First-principles data

Q: What does PBEsol on HSE06 geometries give for Cr on Ge's site in rutile GeO2 (space group P42/mnm) (charge -1, spin 3/2, about D2h symmetry, nucleus: Cr with 6 O at 1.94 to 1.97 Å, part of the defect and with the most spin)?
A: The N↑ − N↓ in the atom's Voronoi cell is 2.711 electrons.

Task: estimate the HSE06 on r2SCAN geometries result for an O atom (bonded to 3 Zn; to 4 Zn without the defect; 3.81 Å from the defect) at an O vacancy holding one H (charge +1; as H on metal; the missing O was bonded to 1 In and 3 Zn; nearest metals Zn at 2.0 Å, Zn at 2.1 Å, In at 2.4 Å, Zn at 2.8 Å and Zn at 3.4 Å) in a-InZnO (In:Zn = 1:3) (remark: such values missed their lab check; a learned potential made the glass).
Answer: ¹⁷O quadrupolar coupling constant C_Q 3.37 MHz

Task: estimate the r2SCAN meta-GGA result for Y migration by the vacancy mechanism in NiAl (space group Pm-3m) (starting from Y on Ni's site and a vacancy of Ni, whose lowest pair has Y moved to Al's site) (remark: not checked against measurements; may not be converged with the cell's size; the host rearranges differently round the pair and the lone vacancy).
Answer: solute–vacancy binding enthalpy at 0 K (positive when the pair is bound) 0.61 eV

Q: What does r2SCAN+rVV10 on rev-vdW-DF2 geometries give for an ordered monolayer of the carboxylic acid C7H5F9O2 (R-COOH → RCOO* + ½ H2, R = 1H,1H,2H,2H-perfluorohexyl) on bare Rh(111) (remark: this kind of calculation missed its lab check)?
A: The molecular areal density of lowest energy per molecule (candidates 2.3, 2.68 and 3.22) is 3.22 molecules/nm².

Task: estimate the rev-vdW-DF2 result for the band of the rock of NH2 bonded to Al (mixed with the Al-N stretch of NH2 bonded to Al; 4 modes per cell) at the reacting site after the step N-H* + N-Hf(NH2)3* → (N)2Hf(NH2)2* + NH3 (earlier: HfCl4 binds at N-H and loses Cl as HCl, then NH3 replaces the grafted group's Cl with NH2, releasing HCl (three times)) on AlN(10-10) slab with a single H adsorbed on every top-layer N and a single NH2 on every top-layer Al (cell area 0.9 nm²) (remark: the product may have lower forms).
Answer: mean harmonic wavenumber weighted by IR intensity 705 1/cm

Q: What does ωB97M-V/SMD//B3LYP-D4 with no outer waters give for [Ca(C2H5O7P2)(H2O)6]⁻ dissolved in water (distorted capped trigonal prismatic, singlet, ligand bound by 1 phosphoryl O, protonated at alcohol O and phosphoryl O; ligand, in any protonation state: 1-hydroxyethane-1,1-diphosphonate)?
A: The Wiberg bond order from Ca to the ligand's phosphoryl O is 0.09, the lowest Wiberg index between calcium and an aqua ligand is 0.05 and the highest WBI among the Ca–H2O bonds is 0.06.

Task: estimate the transition-state theory on RPBE with r2SCAN+rVV10's prefactor result for a single Ni atom adsorbed at a close-packed step of Ir(100) (remark: the same calculation in r2SCAN+rVV10 missed its lab check on barriers; functionals disagree on its spin).
Answer: hopping rate per path along the step edge, at its foot, at 25 °C 9.8 s⁻¹, hopping rate per path along the step edge, at its foot, at 100 °C 2400 s⁻¹, hopping rate per path along the step edge, at its foot, at 250 °C 1.3e+06 s⁻¹ and hopping rate per path along the step edge, at its foot, at 400 °C 4.2e+07 s⁻¹

Task: estimate the PBEsol ΔSCF on r2SCAN+rVV10 geometries result for a W atom (in ClO2W; bonded to 2 O and Cl, and to Cu of the surface) of reacted WO2Cl2 (split into ClO2W (on Cu) and Cl (on Cu)) on bare Cu(111) (coverage 1.14 per nm²) (remark: its lab check passed, but had no case like this; its calibration, in a metal, may not carry over; other products may be lower; less sure for a transition metal in a compound).
Answer: EB(W 4f7/2) (EF = 0, calibrated to one experimental line) 32.83 eV

Task: estimate the PBEsol on HSE06 geometries result for Ti on Zr's site next to a vacancy of O in monoclinic ZrO2 (space group P21/c) (charge -1, spin 1/2, on the O site with 3 Zr at a mean 2.09 Å, about C1 symmetry, nucleus: O with 2 Zr at 2.03 to 2.12 Å and 1 Ti at 2.04 Å, 2.04 Å from the atom with the most spin).
Answer: ¹⁷O A_iso 5.71 MHz, ¹⁷O anisotropic HFCC A_aniso (A∥ = A_iso + 2A_aniso) -0.71 MHz and N↑ − N↓ in the atom's Voronoi cell 0.012 electrons

Task: estimate the r2SCAN meta-GGA result for amorphous indium magnesium oxide (In:Mg = 5:1 in atomic ratio) with interstitial hydrogen (structure 1, 145 atoms per cell, EF = EC, μ = ½E(H2)) (remark: a learned potential made the glass; not checked against measurements; the trap may ionise in a larger cell).
Answer: energy of formation at the most favourable site as a hydroxyl group with two neighbouring trapped electrons (charge -1) 0.61 eV

Task: estimate the r2SCAN on HSE06 geometries result for Cd at the Si position (Cd_Si) in α-quartz silicon dioxide (space group P3_221) (charge -1, spin 1/2, about C1 symmetry, nucleus: Si with 4 O at 1.60 to 1.66 Å, 1.66 Å from the atom with the most spin) (remark: the isotropic part lacks core polarization).
Answer: ²⁹Si Fermi contact term 37.4 MHz and axial component b of the ²⁹Si hyperfine tensor (A∥ = a + 2b) -0.88 MHz

Task: estimate the LAK on r2SCAN geometries result for a Zn atom (bonded to 4 O at 1.89 to 2.08 Å) in a-InZnO (In:Zn = 1:2) (pristine, quenched model 7) (remark: such values missed their lab check; a learned potential made the glass).
Answer: ⁶⁷Zn quadrupolar coupling constant C_Q -26.0 MHz

Task: estimate the ωB97M-V/SMD//B3LYP-D4 result for the aqueous oxidation of the Ge-H bond of GeH(GeH3)2-H (a cluster model of germanium) by Cl2 (3 further explicit waters, etchant at 1 mol/L, one-step oxidation) (remark: this method missed its lab check).
Answer: product complex (PC) electronic energy relative to infinitely separated reactants -351.6 kJ mol⁻¹

Q: What does RPBE give for the Si–F complex (Si_Ge–F_i) in germanium (at the measured lattice, charge -1, C3v symmetry, local vibrational mode: the 2nd highest of 2, 2-fold degenerate) (remark: the cell may be too small; may depend on the cell's size and k-points)?
A: The harmonic wavenumber is 405 1/cm.

Task: estimate the rev-vdW-DF2 result for CF3CCHC(CF3)O adsorbed on Al/Cu-terminated θ-CuAl2(101).
Answer: shortest O–Al bond length between adsorbate and surface 1.88 Å, shortest C–Al bond length between adsorbate and surface 2.01 Å, shortest C–Cu bond length between adsorbate and surface 2.09 Å, O–C bond length in the adsorbate 1.39 Å, largest C-C bond length inside the adsorbate 1.50 Å and length of the longest C-F bond within the adsorbed species 1.39 Å

Q: What does r2SCAN+rVV10 give for diamond(100)-(2×1), with one H on each dimer atom, after adsorbing 2.0 O per nm² (1.01 nm² surface cell) (remark: a rebuilt layer, which a real surface needn't reach; from a provisional projection)?
A: The initial-state average ICOHP of the back bonds to C left unbroken, for surface C that gains 1 added O neighbors is -10.40 eV and the ICOHP_avg,after of retained C–C back bonds for surface C coordinated by 1 added O is -10.47 eV.